DFT results

low cristobalite (silica), (001) surface, 7.0 Å film | DFT-PBEsol | electron affinity χ 4.46 eV [experiment: SiO2 (amorphous): electron affinity 0.9 eV (298 K)]
Tl2Cu2GeTe4 [Fmm2], (110) surface, 12.4 Å film | HISS | electron affinity χ 4.27 eV
Hg$_{2}$Cd$_{2}$SSe$_{3}$(11$\bar{2}$0) slab [P3m1], 6.4 Å film | DFT-HSE06 | electron affinity χ 3.98 eV
Al$_{2}$InPSb$_{2}$(11$\bar{2}$0) slab [P3m1], 10.7 Å film | DFT (LDA) | electron affinity χ 4.39 eV
InSbSe$_{3}$, two-dimensional structure | EV93 | electron affinity χ 4.22 eV
MnOF$_{2}$(010) slab [P2$_{1}$/c], 7.4 Å film | DFT-HSE06 | electron affinity χ 5.66 eV
Zn$_{3}$Mg$_{2}$S$_{4}$Se(100) slab [Imm2], 7.8 Å film | DFT-PBEsol | electron affinity χ 3.57 eV
Zr2S3Se [Pmn21], sheet, 2 layers | r²SCAN+D3(BJ) (remark: doubtful) | electron affinity χ 5.34 eV
barium cobalt fluoride (BaCoF$_{6}$) [R$\bar{3}$m], (11$\bar{2}$0) surface, 3.6 Å film | r²SCAN+rVV10 | electron affinity χ 7.48 eV
Pb$_{4}$MgS$_{2}$Se$_{3}$(11$\bar{2}$0) slab [R3m], 8.3 Å film | DFT (LDA) (remark: doubtful: the cells may differ in a second way, such as a distortion that only some of them made, so their differences needn't come from the stated change) | electron affinity χ 3.60 eV
NaO$_{2}$Cl(100) slab [C2/c], 5.8 Å film | r²SCAN+rVV10 | electron affinity χ 2.04 eV
lead mercury fluoride (Pb$_{2}$HgF$_{6}$) [Immm], (100) surface, 8.2 Å film | HISS+SOC | electron affinity χ 2.81 eV
Ba2Zn2O2SeTe [P3m1], (11-20) surface, 10.5 Å film | DFT-PBEsol | electron affinity χ 2.21 eV
Al$_{2}$Ga$_{3}$PSb$_{4}$(11$\bar{2}$0) slab [R3m], 4.2 Å film | DFT-r2SCAN | electron affinity χ 3.73 eV
RbMgMnCl6 [C2], (100) surface, 6.5 Å film | DFT-PBEsol | electron affinity χ 5.90 eV
scandium telluride (ScTe$_{4}$) [P4/mcc], (100) surface, 12.6 Å film | r²SCAN+SOC | electron affinity χ 4.64 eV
GaInAsSb(010) slab [Cm], 10.8 Å film | DFT-HSE06 | electron affinity χ 3.85 eV
orthorhombic AgCsCl$_{2}$(001) slab, 11.1 Å film | DFT-HSE06 | electron affinity χ 2.32 eV
magnesium cadmium zinc selenide (MgCd$_{2}$Zn$_{2}$Se$_{5}$) [R3m], (11$\bar{2}$0) surface, 4.1 Å film | HSE03 | electron affinity χ 3.38 eV
BaAu3Bi3 [P63/m], (0001) surface, 7.2 Å film | DFT-PBEsol | electron affinity χ 3.75 eV
ScTlGeBr6 [P312], (11-20) surface, 3.5 Å film | DFT-PBEsol | electron affinity χ 3.67 eV
BaCdBiF, (100) film, about 9 Å thick (on the ordered crystal's own axes) | DFT-r2SCAN | electron affinity χ 2.24 eV
AlCa$_{2}$GeAs(010) slab [P2$_{1}$/m], 16.9 Å film | r²SCAN+rVV10 | electron affinity χ 3.16 eV
NaK$_{2}$SbO$_{4}$(100) slab [I$\bar{4}$], 15.3 Å film | DFT-r2SCAN | electron affinity χ 3.27 eV
RuAsSe(110) slab [P2$_{1}$/c], 8.2 Å film | DFT-r2SCAN | electron affinity χ 4.83 eV
Ca-Y-Ir compound CaYIr, film with its surfaces parallel to the (110) planes, about 7 Å thick | DFT-PBEsol | electron affinity χ 3.09 eV
CdPb$_{3}$SSe$_{3}$, neutral lead antisite on the cadmium site in a sheet, 32-atom cell | DFT-HSE06 (remark: doubtful) | electron affinity χ 3.06 eV
thallium selenide (Tl$_{2}$Se$_{5}$), film with its surfaces parallel to the (010) planes, about 12 Å thick, with Te for the outermost Se | HISS+SOC | electron affinity χ 4.05 eV
Al2SiSe [I-42d], (110) surface, 10.1 Å film | DFT-PBEsol | electron affinity χ 4.66 eV
gold gallium selenide (AuGaSe$_{2}$) [P4$_{2}$/m], (101) surface, 13.2 Å film | HSEsol | electron affinity χ 3.55 eV
calcium thallium iodide (CaTl$_{2}$I$_{4}$) [C2/m], (100) surface, 13.0 Å film | DFT-HSE06 (remark: doubtful: the cells may differ in a second way, such as a distortion that only some of them made, so their differences needn't come from the stated change) | electron affinity χ 2.82 eV
RuPS(100) slab [P2$_{1}$/c], 10.7 Å film | DFT-HSE06 | electron affinity χ 4.62 eV